First-principles data

monoclinic HfO2 [P21/c, No. 14], complex formed by a Ti substitutional on Hf and a Ca substitutional on Hf, charge -1, spin 1/2, about C1 symmetry, nucleus: Ca with 7 O at 2.19 to 2.53 Å, part of the defect, 4.51 Å from the atom with the most spin
functional: PBEsol on HSE06 geometries
remark: this charge is never the stable one
eQV_zz/h for ⁴³Ca: -4.84 MHz
atomic spin population (Voronoi partitioning): 0.007 electrons

sapphire (Al2O3), complex formed by a Si substitutional on Al and a Ca substitutional on Al, charge +1, spin 1/2, about C1 symmetry, nucleus: Ca with 6 O at 2.06 to 2.36 Å, part of the defect, 4.07 Å from the atom with the most spin
functional: DD-PBE0 on HSE06 geometries
eQV_zz/h for ⁴³Ca: -5.08 MHz
atomic spin population (Voronoi partitioning): 0.015 electrons